DFT results

Task: estimate the DFT-r2SCAN result for monoclinic terbium sesquioxide.
Answer: shear modulus 68 GPa and Young's modulus 179 GPa

Task: estimate the DFT-r2SCAN result for tetragonal SrZrN₂ [P4/nmm].
Answer: shear modulus 43 GPa and Young's modulus 115 GPa